Computed values

Within r²SCAN, IrGe₂ (C2/m, #12) is found to have a permittivity at 633 nm (ε1) of 14 and a permittivity at 633 nm (ε2) of 16.
Within r²SCAN, Zr2Ir3Si4 (Cmce) is found to have a permittivity at 633 nm (ε1) of 5.3 and a permittivity at 633 nm (ε2) of 19.
TiNi₁₀B₃ (Fm3̄m, #225) was studied in r²SCAN, where its permittivity at 633 nm (ε1) equals -6.6 and its permittivity at 633 nm (ε2) equals 28.
Y₆Ag₅Zn (Cmmm, #65) was studied in r²SCAN, where its permittivity at 633 nm (ε1) equals -3.1 and its permittivity at 633 nm (ε2) equals 7.8.
Ba₂Rh₅Sb₄ (Fmmm, #69) was studied in r²SCAN, where its permittivity at 633 nm (ε1) equals 1.2 and its permittivity at 633 nm (ε2) equals 14.
PtAuBi₆ (R3̄, #148) was studied in r2SCAN+rVV10, where its permittivity at 633 nm (ε1) equals -19 and its permittivity at 633 nm (ε2) equals 23.
Within r²SCAN, TmNi₄P₂ (P4₂/mnm, #136) is found to have a permittivity at 633 nm (ε1) of -3.6 and a permittivity at 633 nm (ε2) of 14.
Within r²SCAN, ScNiPdAu (I-4m2) is found to have a permittivity at 633 nm (ε1) of 0.39 and a permittivity at 633 nm (ε2) of 23.
MgPt₆Al₅ (C2/m, #12) was studied in r²SCAN, where its permittivity at 633 nm (ε1) equals -7.8 and its permittivity at 633 nm (ε2) equals 13.
Ba₃In₂Al₂ (C2/m, #12) was studied in r²SCAN, where its permittivity at 633 nm (ε1) equals 0.22 and its permittivity at 633 nm (ε2) equals 12.
Within r²SCAN, Sc₆Ge₂AsTe₃ (C2/m, #12) is found to have a permittivity at 633 nm (ε1) of 5.4 and a permittivity at 633 nm (ε2) of 14.
YRu₂B₂ (Fddd, #70) was studied in r²SCAN, where its permittivity at 633 nm (ε1) equals 4.9 and its permittivity at 633 nm (ε2) equals 22.
CaMg₂Cu₄ (I4/mmm, #139) was studied in r²SCAN, where its permittivity at 633 nm (ε1) equals -18 and its permittivity at 633 nm (ε2) equals 9.9.
VWMo (Amm2, #38) was studied in r²SCAN, where its permittivity at 633 nm (ε1) equals -1.3 and its permittivity at 633 nm (ε2) equals 26.
Within r²SCAN, TiCo₃H (Pm3̄m, #221) is found to have a permittivity at 633 nm (ε1) of 17 and a permittivity at 633 nm (ε2) of 54.
Within r2SCAN+rVV10, Ba₂RhBi₆ (P3̄m1, #164) is found to have a permittivity at 633 nm (ε1) of -6.3 and a permittivity at 633 nm (ε2) of 23.